Task: estimate the r²SCAN result for an O atom (bonded to 1 In and 2 Ga; 2.54 Å from the defect) at interstitial H (charge -1; as H on metal; nearest metals Ga at 1.6 Å, Ga at 2.2 Å, Ga at 2.6 Å, In at 2.8 Å and Ga at 3.1 Å) in a-InGaO (In:Ga = 1:2) (remark: such values missed their lab check; a learned potential made the glass; usually not the lowest form at this charge).
Answer: ¹⁷O quadrupole coupling constant (C_Q) 5.54 MHz and EFG asymmetry parameter η 0.19

Task: estimate the r²SCAN+rVV10//rev-vdW-DF2 result for Ru(hfac)2(CO)2 adsorbed on Ru(0001) precovered with 13.2 Al per nm² (1.59 nm² cell, hfac: hexafluoroacetylacetonate) (remark: the same calculation in rev-vdW-DF2 missed its lab check on clean surfaces; the surface itself rearranges; an adsorbed state may be short-lived; the search may have missed a lower arrangement of the layer; the clean surface was searched harder than the layer).
Answer: change in adsorption energy relative to the clean surface (positive = weaker binding) 1.24 eV

Q: What does BEEF-vdW on rescaled rev-vdW-DF2 geometries give for Nb in place of one Si atom in the top plane of the Si-terminated IrSi(011) surface (axes b < a < c) (remark: the same calculation in rev-vdW-DF2 missed its lab check on pure metals; reference state: a whole plane shifted sideways, so it may depend on the slab's size)?
A: The seg. energy (ref. like site at depth 4.5 Å, negative favors this site) is 0.05 eV.

Task: estimate the r²SCAN result for a near-interface Si vacancy, SiO₂ on the polar faces of 4H SiC, model no. 3 (3.2 Å into the 4H-SiC from interface 1, the Si face, (0001), of 4H-SiC against SiO2, at a site bonded to 4 C) (remark: one site in one model; a metastable level in HSE06; the defect moves or rebonds away from this site; the same calculation in HSE06 missed its lab check).
Answer: +1/-1 CTL referenced to the 4H-SiC VBM 1.17 eV

Q: What does HSE give for oxygen vacancy near the Al₂O₃/Si(001) interface (6.7 Å into the amorphous Al2O3 from interface 2, the lower (001) face of Si against Al2O3, at a site bonded to 3 Al) (remark: one site in one model)?
A: The net spin moment, q = +2 is 0.00 Bohr magnetons and the shortest Al-Al distance across the vacancy in charge state +2 is 2.90 Å.

Q: What does HSE give for the complex formed by an Al vacancy and a Ga dopant on an Al site in AlN (charge 0, spin 3/2, about Cs symmetry, nucleus: N with 3 Al at 1.86 to 1.88 Å, with the most spin, mean of 2 alike)?
A: The atomic p spin population ρ_p (PAW sphere) is 0.454 electrons.

Q: What does binary-encounter-Bethe (BEB) theory on G0W0 levels//ωB97X-D3(BJ) give for gaseous PH2(OEt) (name: ethoxyphosphine) (remark: not checked against measurements)?
A: The k_iz (Maxwellian, T_e = 2 eV) is 2.5e-16 m³/s, the k_iz (Maxwellian, T_e = 3 eV) is 2.1e-15 m³/s, the k_iz (Maxwellian, T_e = 5 eV) is 1.5e-14 m³/s and the k_iz (Maxwellian, T_e = 10 eV) is 7.9e-14 m³/s.

Q: What does PBEsol ΔSCF on r²SCAN+rVV10 geometries give for an N atom (in C6H18N3O3Zr; bonded to 2 C and Zr; one of 3 alike) of the adsorbed product of the step O-Zr(NMe2)3* + O3 → O-Zr(NMe2)2(NMeCH2-OOOH)* (earlier: Zr(NMe2)4 binds at O-H and loses NMe2 as HNMe2) on SiO₂(101) (α-cristobalite, single SiOH: 4.9 nm⁻²) (coverage 0.61 per nm²) (remark: its lab check passed, but had no case like this; the product may have lower forms)?
A: The N 1s binding energy (referenced to the vacuum level of the adsorbate-free surface, calibrated to one measured line) is 403.49 eV.

Task: estimate the HSE06 on r²SCAN geometries result for an O atom (bonded to 1 Ga and 2 Zn at 1.84 to 2.12 Å) in a-GaZnO (Ga:Zn = 1:2) (defect-free, quenched sample 4) (remark: such values missed their lab check; a learned potential made the glass).
Answer: ¹⁷O quadrupole coupling constant (C_Q) 3.32 MHz

Task: estimate the rev-vdW-DF2 result for AlH2(N(CH3)2) adsorbed on Al-terminated D023-ZrAl3(110).
Answer: longest Al–H bond in the adsorbed species 1.84 Å

Task: estimate the HSE06 on r²SCAN geometries result for a Ga atom (neighbours O at 1.81, 1.89 and 1.89 Å; H at 1.62 Å; nearest metal In at 3.04 Å; 1.62 Å from the defect) at an O vacancy holding one H (charge 0; as H on metal; the missing O was bonded to 1 In, 1 Ga and 1 Zn; nearest metals Ga at 2.0 Å, In at 2.1 Å, Zn at 2.5 Å, Zn at 3.3 Å and Zn at 3.7 Å) in amorphous In-Ga-Zn-O (In:Ga:Zn = 5:1:6) (remark: a learned potential made the glass; it may ionize in a larger cell; this form is never the stable one in HSE06).
Answer: s-orbital spin population in the atom's PAW sphere 0.009 electrons, p-electron spin moment of the atom within its PAW sphere 0.017 electrons and d-orbital spin population in the atom's PAW sphere 0.003 electrons

Task: estimate the DD-r²SCAN + one-dimensional multiphonon theory with HSE06 coupling result for the complex formed by an O vacancy and a Ba dopant on a Hf site in monoclinic HfO₂ (on the O site with 3 Hf neighbours at a mean 2.08 Å, net spin 1 μB at charge -1 and 0 μB at charge -2) (remark: depends on where the coupling is taken; such values missed their lab check badly, and real capture can be far faster).
Answer: σ_n(T = 300 K) for direct multiphonon capture of an electron at a defect of charge -1 5.2e-19 cm²

Task: estimate the HSE06 on r²SCAN geometries result for an H atom (of a hydroxyl; nearest O at 0.974 and 2.02 Å; its O has Zn at 2.10 Å (which has 4 O), In at 2.17 Å (5 O), In at 2.65 Å (6 O)) at interstitial H (charge +1; as a hydroxyl; nearest metals Ga at 2.4 Å, Zn at 2.5 Å, In at 2.6 Å, In at 3.1 Å and Zn at 3.1 Å) in amorphous InGaZnO4 (cooled at 3 K/ps) (remark: such values missed their lab check, which had only other elements; a learned potential made the glass).
Answer: ²H C_Q 0.275 MHz and EFG asymmetry parameter η 0.02

Q: What does r²SCAN on HSE06 geometries give for a Zr dopant on a Mg site in MgO (charge 0, spin 1, about D4h symmetry, nucleus: O with 5 Mg at 1.98 to 2.12 Å and 1 Zr at 2.28 Å, 2.28 Å from the atom with the most spin, mean of 2 alike) (remark: in a test radical the isotropic part was over 25% off the all-electron value)?
A: The ¹⁷O isotropic hyperfine coupling constant is -5.40 MHz and the A_dip(¹⁷O) (A∥ = A_iso + 2A_dip) is 3.07 MHz.

Task: estimate the GGA-PBEsol result for bismuth grain-boundary diffusion along the CSL Σ5 (310)[001] symmetric tilt boundary in face-centred cubic rhodium (remark: the same calculation in r2SCAN missed its lab check; may depend on the cell's width).
Answer: activation energy difference relative to bulk diffusion, along the easiest direction -1.13 eV and activation energy in the easiest direction minus the bulk value, plus the segregation energy -2.40 eV

Q: What does BEEF-vdW + harmonic transition-state theory on rescaled rev-vdW-DF2 geometries and vibrations give for F diffusion toward the bulk at the Cu(100) surface (the most weakly bound atom of an adsorbed layer of 10.2 F atoms/nm² (6 per cell), with the others left on the surface, from its most stable site on the surface to that 2.15 to 4.3 Å deep) (remark: not checked against measurements; a lower route may have been missed; rough, as the saddle is mainly a motion of other atoms; the saddle leads to a state with another adatom moved)?
A: The log₁₀[k(200 °C)/s⁻¹] is -11.8, the log₁₀[k(300 °C)/s⁻¹] is -7.6 and the log₁₀[k(400 °C)/s⁻¹] is -4.7.

Task: estimate the RPBE ΔSCF on r²SCAN+rVV10 geometries result for a C atom (in C2H6N; bonded to 3 H and N; one of 2 alike) of reacted Sn(NMe2)4 (split into C6H18N3Sn (on Al) and C2H6N (on Al)) on pristine aluminum (111) substrate (coverage 0.91 per nm²) (remark: not checked against measurements; other products may be lower).
Answer: vacuum-referenced C 1s binding-energy shift (using the adsorbate-free surface work function) relative to C bonded to 3 H and N in gaseous Sn(NMe2)4 -1.49 eV

Q: What does HSE give for the complex formed by a Si dopant on a Ga site and a Si dopant on a Ga site in GaP (in its lowest form at each charge) (remark: the pair may not be bound; not checked against measurements)?
A: The minimum principal component of the elastic dipole tensor, charge state +2, Fermi level at the valence band maximum (positive for expansion) is -3.2 eV, the elastic dipole tensor, middle principal component, q = +2, E_F at VBM, positive if the defect expands the lattice is -3.0 eV and the highest principal component of the elastic dipole tensor, P_max (charge state +2, Fermi level at the valence band maximum, positive for expansion of the host) is -2.7 eV.

Task: estimate the PBE0-D3(BJ)/SMD//B3LYP-D4 result for aqueous-phase scission of the titanium–oxygen bond in Ti(OH)₃-OTi(OH)₃ (a molecular model for TiO₂) by the F⁻ ion (no further explicit waters, etchant at 1 mol/L, a path on which the metal first binds the new group) (remark: this method missed its lab check; the change with temperature is unreliable; the metal has fewer neighbors than in many solids, so may react far more easily than its film; the metal may hold too few waters; with so few waters the barrier may be far off; ωB97M-V's barriers on metals are below measured ones; forms with a further bridge, which can be much lower, were left out).
Answer: common logarithm of the transition-state theory (TST) rate per bond per second in 1 molar etchant at 80 °C 5.0

Task: estimate the r²SCAN result for an O atom (bonded to 1 Ga and 2 Zn; 3.47 Å from the defect) at interstitial H (charge -1; as a hydroxyl; nearest metals Ga at 2.5 Å, Ga at 2.6 Å, Zn at 2.6 Å, Zn at 2.9 Å and Zn at 3.4 Å) in a-GaZnO (Ga:Zn = 1:1) (remark: not checked against measurements; a learned potential made the glass; metals trap two of the electrons; includes a lasting rearrangement of the glass; without the cell's charged background, about 0.2 eV higher per unit of positive charge; with the core hole its sign may differ).
Answer: initial-state O 1s core-level shift (CLS) from the mean O binding energy in the defect-free film -0.47 eV and initial-state ΔBE(O 1s) vs. the same atom without the defect 0.06 eV

Q: What does RPBE//rev-vdW-DF2 give for the surface step Ir(CH₂CHCH₂)* + O* → Ir* + CH₂CH(CH₂)O* on the Ir(100) surface (remark: the saddle is only one stage's, and another may be higher; DFT didn't follow the whole path; an earlier saddle may be higher)?
A: The activation barrier from reactants adsorbed at infinite separation is 1.47 eV.

Task: estimate the r²SCAN ΔSCF on r²SCAN+rVV10 geometries result for a C atom (in C5HF6O2; bonded to O and 2 C; one of 2 alike) of reacted hexafluoroacetylacetone (enol) (split into C5HF6O2 (on Mo) and H (on O)) on p(2×1)-O/Mo(110) (0.5 ML, threefold hollow) (coverage 0.89 per nm²) (remark: not checked against measurements; other products may be lower).
Answer: core-level C 1s binding-energy shift (relative to C bonded to O and 2 C in gaseous Hhfac, a mean over 2 such atoms, after adding the adsorbate-free surface's work function) -4.58 eV, initial-state part of the C 1s shift (relative to C bonded to O and 2 C in gaseous Hhfac, a mean over 2 such atoms, after adding the adsorbate-free surface's work function) -0.82 eV and final-state (screening) part of the C 1s shift (relative to C bonded to O and 2 C in gaseous Hhfac, a mean over 2 such atoms, after adding the adsorbate-free surface's work function) -3.76 eV

Q: What does r²SCAN+rVV10 give for the etch step CF3I(g) → CF3 (on 1 Ge) + I (on 1 Ge) (CF3I breaking its C-I bond) on bare Ge(111), with adatoms and rest atoms (2×2) (1.66 nm² cell)?
A: The zero-point vibrational energy (ZPVE) correction to the barrier height from the adsorbed state is -0.02 eV, the change in zero-point energy from the separated reactants to the transition state is -0.03 eV, the ΔZPE for reactant adsorption is 0 eV and the ZPE(product) − ZPE(separated reactants) is 0.02 eV.

Q: What does HSE06//r²SCAN+rVV10 give for the reaction F(g) → F(surface) on initially bare Si(111), with adatoms and rest atoms (2×2), after adsorbing 2.6 F per nm² (1.53 nm² cell) (remark: r2SCAN+rVV10 missed its lab check on metals; a rebuilt layer, which a real surface needn't reach)?
A: The coverage-averaged reaction energy, 0 → this coverage is -5.68 eV.

Q: What does GGA-PBEsol give for the complex formed by a P dopant on a Se site and a Cl dopant on a Se site in 2H-WSe₂ (2H polytype, at the measured lattice, charge 0, C3v symmetry, local vibrational mode: the 2nd highest of 2, 2-fold degenerate)?
A: The harmonic wavenumber is 334 1/cm.

Q: What does r²SCAN+rVV10 give for wurtzite-type Al₀.₆₇Sc₀.₃₃N with zinc substituted on 2.08% and titanium on 2.08% of the cation sites (stress-free, one quasi-random Al30Sc16TiZnN48 cell, uniform polarization reversal through the layered hexagonal structure)?
A: The average relative displacement of anions and cations on polarization reversal is 1.036 Å and the mean effective charge of an anion over its switching displacement is -3.03 e.

Q: What does HSE give for C_O with an additional H near the a-SiO₂/a-InGaZnO₄ interface, model 2 (6.6 Å into the amorphous InGaZnO4 from interface 1) (remark: one site in one model; the passivant doesn't stay bonded at the defect; its depth differs with its charge)?
A: The net spin moment, q = +7 is 0.00 Bohr magnetons.

Q: What does RPBE//r²SCAN+rVV10 give for the reaction N-SiH2I* + NH2 → N-SiH2(NH2)* + I (ligand's substitution by a radical; following N-H* + SiH2I2 → N-SiH2I* + HI; the grafted Si is bonded to one NH of the surface) on β-Si3N4(0001) with 6.0 NH2 and 6.0 NH per nm² (1.50 nm² cell) (remark: not checked against measurements; the products apart lie too high, without the free I atom's spin-orbit coupling)?
A: The final-state energy with the by-product desorbed, referenced to the isolated reactants is -0.94 eV and the volatile by-product desorption energy is 0.17 eV.

Q: What does r²SCAN-D4/SMD//B3LYP-D4 give for hydrolysis of the Si–O bond in SiF₃-OZr(OH)₃ (zirconium silicate cluster model) by water in aqueous solution (3 further explicit waters, in pure water, associative path) (remark: this method missed its lab check; in ωB97M-V/SMD it lies below a neighboring minimum, so is no barrier from that side; includes the metal's uptake of water; the metal may hold too few waters; forms with a further bridge, which can be much lower, were left out)?
A: The ΔG‡ of TS4 (H transfer) measured from the separated reactants at 25 °C is -30.2 kJ/mol.

Task: estimate the HISS result for the complex formed by a Zn vacancy and a F dopant on an O site in ZnO (net spin 2 μB at charge +1 and 1 μB at charge 0) (remark: such values missed their lab check).
Answer: classical (Franck-Condon) emission energy for radiative electron capture at charge +1 1.47 eV and vertical valence-band-to-defect transition energy, initial charge +1 1.99 eV

Q: What does PBEsol on r²SCAN geometries give for an Ag dopant on a Si site in Pd₂Si (P6̄2m, hexagonal) (the lowest of the inequivalent sites) (remark: not checked against measurements)?
A: The Ag impurity formation energy, referenced to bulk Ag and bulk Si is 2.32 eV.

Q: What does r²SCAN give for the 12 O atoms (those within 4 Å of the defect) at an O vacancy holding one H (charge +1; as H on metal; the missing O was bonded to 4 In; nearest metals In at 2.0 Å, In at 2.0 Å, In at 2.3 Å, In at 3.6 Å and In at 3.6 Å) in amorphous In-Ga-Zn-O (In:Ga:Zn = 5:1:3) (remark: not checked against measurements; a learned potential made the glass; without the cell's charged background, about 0.2 eV higher per unit of positive charge)?
A: The average initial-state O 1s core-level binding energy shift relative to the same atoms in the defect-free structure is 0.06 eV.